r²SCAN run on Al₄Mg₂Ca₃Si₄As₂ (#12) finished: magnetic moment per atom = 0.00 μ_B/atom
r²SCAN+rVV10 run on HgAsP (#160) finished: magnetic moment per atom = 0.00 μ_B/atom
r²SCAN run on Mo₄O₇F (#1) finished: magnetic moment per atom = 0.00 μ_B/atom
r²SCAN run on ordered Sr₀.₂₅Ca₀.₇₅Sb (#189) finished: magnetic moment per atom = 0.00 μ_B/atom
r²SCAN+rVV10 run on VCrB8 (P2/m) finished: magnetic moment per atom = 0.00 μ_B/atom
r²SCAN run on Ca₁₀Se₃F₁₆ (#25) finished: magnetic moment per atom = 0.00 μ_B/atom
r²SCAN run on NiKH₃ (#221) finished: magnetic moment per atom = 0.00 μ_B/atom
r²SCAN run on Sn₂In₈O₁₅ (#15) finished: magnetic moment per atom = 0.00 μ_B/atom
HSE06 run on Be₅CdSe₆ (#157) finished: magnetic moment per atom = 0.00 μ_B/atom
r²SCAN run on ZnBe3O4 (I-42m) finished: magnetic moment per atom = 0.00 μ_B/atom
r²SCAN+U run on CuRa₂O₃ (#71) finished: magnetic moment per atom = 0.00 μ_B/atom
HSE06 run on CuLaBaTe₃ (#62) finished: magnetic moment per atom = 0.00 μ_B/atom